Calculated properties

[r2SCAN] low-density amorphous InGaZnO4 (5.53 g/cm³) with one O atom replaced by F, charge -1, as a fluoride ion, with two electrons trapped near it, with F bonded to Zn at 2.07 Å, In at 2.14 Å, In at 2.60 Å (remark: a learned potential made the glass; in a larger cell the conduction band may take its electrons): maximum harmonic wavenumber ν̃_max of the defect atoms, host held fixed = 398 1/cm, net charge on that F (Bader partitioning) = -0.80 e